Calculated properties

Crystal; Space group; System; Functional; Remark; Substitution energy [eV]
tetragonal Ni5GeSi; #123; substitutional Ga impurity at the Ge site, 1 out of 4; HSE06; -; 0.0
monoclinic CdInGaO4; #8; substitutional F impurity at the O site (next to 2 Cd, 1 Ga and 1 In), 1 out of 16; r2SCAN; -; -0.6
RhTe6Br3; R-3c; I substituting for Br, 1 in 12; r²SCAN+D3(BJ); -; 0.3
zircon-type LuVO4; #141; substitutional W impurity at the Lu site, 1 out of 6; vdW-DF; doubtful: it includes the strain energy of another functional's geometry; 7.6
kesterite Cu2ZnGeS4; I-4; Sc substituting for Zn, 1 in 5; r2SCAN; -; -1.3
trigonal Sn5Ge5Si2; #156; substitutional As impurity at the Ge site (site 1 of 5), 1 out of 15; r2SCAN; doubtful; 0.2
rhombohedral BiFeO3; R3c; Ta substituting for Fe, 1 in 6; PBEsol; doubtful: the cell isn't fully relaxed; -3.7
Ti2GaC MAX phase; -; substitutional Br impurity at the C site, 1 out of 8; LDA; doubtful: it includes the strain energy of another functional's geometry; 3.2
orthorhombic Ca5PdGa2; #69; substitutional In impurity at the Ga site, 1 out of 8; PET-OMAD-S (machine-learned potential); -; 0.2
monoclinic V4FeGe3; #15; substitutional Co impurity at the Fe site, 1 out of 4; SevenNet-0 (machine-learned potential); -; 0.0
hexagonal WPt3; #194; substitutional Mo impurity at the W site, 1 out of 6; PBEsol; -; -0.1
tetragonal Y2PdIn8; #123; substitutional Ga impurity at the In site (site 1 of 3), 1 out of 24; SG4; doubtful: it includes the strain energy of another functional's geometry; 0.0